Task: estimate the PET-OMAD-S (machine-learned potential) result for orthorhombic Au8TaZr in Cmmm (remark: doubtful: the cell and its end members may not have kept one structure).
Answer: excess enthalpy over a mechanical mixture of I4/mmm TaAu4 and I4/mmm ZrAu4 61.87 meV per atom